Simulation summary

r2SCAN+rVV10 run on α-cristobalite SiO2(101) with 4.9 single silanols per nm², O atom (in Cl3GeH2HfO3; bonded to Ge and Hf) of the adsorbed product of the step Ge-O-H* + HfCl4 → Ge-O-HfCl3* + HCl (earlier: GeCl4 binds at O-H and loses Cl as HCl, then H2O replaces the grafted group's Cl with OH, releasing HCl (three times)), coverage 0.61 per nm² (remark: the product may have lower forms) finished: bond distance R(O–Ge) = 1.74 Å, bond distance R(O–Hf) = 1.92 Å, height h above the top non-H atom of the adsorbate-free slab = 2.2 Å